DFT results

When an inhibitor layer of benzenethiol (bound by PhSH → C6H5* + S* + ½ H2) on bare W(110) (1.48 nm² cell) is calculated with RPBE//r2SCAN+rVV10 (remark: r2SCAN+rVV10 missed its lab check on layers' densities and losses; the first product reacted further; this form may be reached only by further steps), the mean reaction energy of the molecules added between 0 and 0.7 per nm² is -3.53 eV, the mean reaction energy of the molecules added between 0.7 and 1.3 per nm² is -3.54 eV, the mean reaction energy of the molecules added between 1.3 and 2 per nm² is -2.17 eV and the mean reaction energy of the molecules added between 2 and 2.7 per nm² is -0.89 eV. We ran RPBE//r2SCAN+rVV10 on an inhibitor layer of hexafluoroacetylacetone (enol) (bound by Hhfac → C5HO2F6* + ½ H2) on pristine Cu(111) (lateral cell area: 1.48 nm²) (remark: r2SCAN+rVV10 missed its lab check on layers' densities and losses) and found that its mean reaction energy of the molecules added between 0 and 0.7 per nm² is 1.11 eV, its mean reaction energy of the molecules added between 0.7 and 1.3 per nm² is 1.02 eV, its mean reaction energy of the molecules added between 1.3 and 2 per nm² is 0.89 eV, its mean reaction energy of the molecules added between 2 and 2.7 per nm² is 1.95 eV and its mean reaction energy of the molecules added between 2.7 and 3.4 per nm² is 4.23 eV. We ran HSE06-D3(BJ)//r2SCAN+rVV10 on an inhibitor layer of phenol (bound by phenol + OH* → C6H5O* + H2O) on amorphous Al2O3 with 7.2 OH per nm² (1.11 nm² cell) (remark: r2SCAN+rVV10 missed its lab check on layers' densities and losses; one patch of a glass that a learned potential made; the slab has a lower form) and found that its mean reaction energy of the molecules added between 0 and 0.9 per nm² is -0.72 eV, its mean reaction energy of the molecules added between 0.9 and 1.8 per nm² is -0.55 eV, its mean reaction energy of the molecules added between 1.8 and 2.7 per nm² is -0.41 eV, its mean reaction energy of the molecules added between 2.7 and 3.6 per nm² is -0.42 eV and its mean reaction energy of the molecules added between 3.6 and 4.5 per nm² is 0.38 eV.